Simulation summary

Q: What does DFT-HSE06 give for RbKSnSi<sub>3</sub>As<sub>6</sub> (C2/c, monoclinic)?
A: The theoretical smallest direct band-gap energy E<sub>g</sub>,dir is 1.38 eV.

In experiments on PbAs2O6 (P-31m), the density is 6.42 g/cm³ (288 K).
Task: estimate the DFT-HSE06 result for PbAs<sub>2</sub>O<sub>6</sub> (P-31m, trigonal).
Answer: theoretical smallest direct band-gap energy E<sub>g</sub>,dir 4.39 eV, ρ 6.59 g/cm3 and E<sub>compound</sub> − E<sub>competing</sub> phases -62 meV atom⁻¹

Q: What does r2SCAN+rVV10 give for InGaHf<sub>2</sub>N<sub>2</sub>Cl<sub>2</sub> (P-3, trigonal)?
A: The theoretical energy gap is 0.00 eV.

Task: estimate the r2SCAN+rVV10 result for the BiV<sub>3</sub>O<sub>9</sub>(100) surface (C2/c, monoclinic) (remark: may be polar).
Answer: surface energy 0.78 J/m2

Q: What does r2SCAN+rVV10 with independent particles and HSE06's gap, where absorption reaches 1 per μm give for Ba3CdTe5 (P63/m) (remark: by direct transitions alone, 0.45 eV above the indirect gap)?
A: The absorption onset (α = 1 μm⁻¹) is 1.02 eV.

Q: What does r2SCAN with spin-orbit coupling, by independent particles and with the shift to HSE06's gap give for Li<sub>6</sub>Zn<sub>2</sub>In<sub>4</sub>Ga<sub>8</sub>Se<sub>12</sub>S<sub>5</sub> (P3m1, trigonal) (gap: HSE06, wavelength: 589, thickness: 500)?
A: The difference in optical absorption threshold between polarizations including spin-orbit interaction is 1.07 eV, the upper limit of solar power conversion efficiency (PCE) for a 500 nm film with SOC included is 23.0 % and the independent-particle electronic dielectric constant ε<sub>∞</sub> with SOC is 6.62.

Q: What does r2SCAN+rVV10 give for the RbAgCdTe<sub>2</sub>(116) surface (I-4m2, tetragonal)?
A: The surface energy is 0.41 J/m2.

Task: estimate the DFT-r2SCAN result for BaOs2Si2 (I4/mmm).
Answer: formation energy per atom -0.47 eV/atom